DFT results

At the CAM-B3LYP level, Al6As5Sb (Pm) shows a photon energy at which the absorption coefficient reaches 10 μm⁻¹ of 5.930 eV, an optical reflectance for 589 nm light of 18.02 %, a 589 nm refractive index of 2.475, a k at 589 nm of 0.000, a 193 nm refractive index of 4.159 and a k at 193 nm of 0.664.